* elementary step CH3F* + * → CH3* + F* on Mo(111): RPBE//rev-vdW-DF2 (remark: not checked against measurements) reaction energy for separately adsorbed reactants and products -2.03 eV
* Ru(CH2CHCHCH2)(CO)3 on Ru(0001): rev-vdW-DF2 ΔZPVE on adsorption -0.14 eV, net QTAIM charge on the adsorbate -1.12 e, change in work function due to adsorption of one adsorbate per 1.59 nm² -0.22 eV, harmonic ν_max of the adsorbate 3112 cm^-1
* bare (0001) surface of α-Al2O3, surface O atom (bonded to 5 Al; 2.2 Å below the adsorbate-free surface's top heavy atom; one of 2 alike) beside reacted InMe3 (split into CH3In (on O) and 2 × CH3 (on Al)), surface coverage 0.73 nm⁻²: HSE06 ΔSCF on r2SCAN+rVV10 geometries (remark: its lab check passed, but had no case like this; other products may be lower) O 1s XPS peak position on a binding-energy scale zeroed at the adsorbate-free surface's vacuum level and calibrated with one measured line 535.61 eV, XPS chemical shift of O 1s from the substrate component 0.38 eV
* OH-terminated amorphous SiO2 (4.1 OH nm⁻²), tetrakis(tert-butoxo)hafnium adsorbed on a full inhibitor layer of trimethoxy(propyl)silane (bound by Si(nPr)(OMe)3 + H* → SiC5H13O2* + CH4O; 2.8 per nm²), A = 1.45 nm² per cell: optB88-vdW//r2SCAN+rVV10 (remark: not checked against measurements; one patch of a glass that a learned potential made; the slab has a lower form) adsorption energy for molecular (undissociated) adsorption, negative if favorable -1.26 eV
* NH2 adsorbed on amorphous Si3N4 with 4.3 NH2 and 4.3 NH per nm², not dissociated, surface concentration 0.86E14 cm-2: RPBE-D3//r2SCAN+rVV10 (remark: not checked against measurements; one small patch, and a learned potential made the glass; the surface is metastable, as it has a lower form; a bond of the surface opens) adsorbate binding energy Eb (more negative = stronger binding) -1.75 eV
* clean (100) surface of TiN, 1,2,4-triazole adsorbed, A = 1.16 nm² per cell: RPBE//r2SCAN+rVV10 (remark: not checked against measurements; its electronic state is in doubt) adsorption energy for molecular (undissociated) adsorption, negative if favorable -0.31 eV
* gas-phase DEA reaction IrO2F + e⁻ → IrOF⁻ + O: r2SCAN-D4//ωB97X-D3(BJ) (remark: not checked against measurements) reaction threshold energy from thermochemistry at 0 K 2.35 eV
* bare Cu2O(111), ordered monolayer of the carboxylic acid C11H5F17O2 (R-COOH → RCOO* + H*, R = 1H,1H,2H,2H-perfluorodecyl, H* on a surface anion), 2.15 molecules per nm², 2 per cell: rev-vdW-DF2 (remark: not checked against measurements; a non-stoichiometric surface may be more stable; protons moved, so the layer isn't quite the equation's product; includes a rearrangement of the surface) energy change per molecule on reaction of the gas with the uncoated surface (negative if energy is released) -2.13 eV, reaction energy per unit area relative to the uncoated surface and gas-phase molecules (negative = favorable) -4.6 eV/nm²
* a-In–Ga–Zn–O with cation ratio In:Ga:Zn = 2:1:3, interstitial H (charge 0; as H on metal; nearest metals Zn at 1.7 Å, Zn at 1.8 Å, Zn at 2.1 Å, Zn at 3.5 Å and Ga at 3.5 Å): LAK on r2SCAN geometries (remark: not checked against measurements; a learned potential made the glass; the structure isn't a minimum in HSE06; this form is never the stable one in HSE06) rms width of the whole ESR spectrum from In, Ga and H hyperfine coupling 8.2 mT, square root of the second central moment of the full EPR spectrum due to In, Ga and H hyperfine interactions without the nucleus contributing most 4.1 mT, normalized participation ratio of the spin density (~160-atom cell) 0.093
* amorphous In-Ga-O with In:Ga = 1:2, O atom (bonded to 1 In and 2 Ga; 2.81 Å from the defect) at interstitial H (charge -1; as a hydroxyl; nearest metals Ga at 2.4 Å, In at 2.5 Å, In at 2.8 Å, Ga at 2.9 Å and Ga at 3.0 Å): LAK on r2SCAN geometries (remark: such values missed their lab check; a learned potential made the glass; it may ionize in a larger cell; metals trap two of the electrons, and in HSE06 such forms are almost never as stable as charge +1) C_Q (e²qQ/h) of ¹⁷O 4.77 MHz
* fluorite CoSi2 Σ11 (113)[1-10] STGB containing Si substituted for Co, solute coverage 2.13 atoms/nm²: r²SCAN (remark: the solute's site lies off the boundary plane) closest Si-Si approach 2.29 angstrom, minimum Si-Co distance 2.31 angstrom, net atomic charge of the Si solute from Bader analysis -0.08 e, normal expansion relative to the clean grain boundary 0.23 angstrom
* the second intermediate in the aqueous cleavage of the Si-O bond of Si(OSiH3)2(NH2)-OSiH3 (a cluster model of silicon oxynitride) by HF2⁻, 3 further explicit waters, etchant at 1 mol/L, associative path; at this point: adduct: ωB97M-V/SMD//B3LYP-D4 Wiberg index of the scissile Si–O bond to the leaving group 0.52, IAO atomic charge at the Si centre 1.86 e, IAO atomic charge on the departing O atom -1.01 e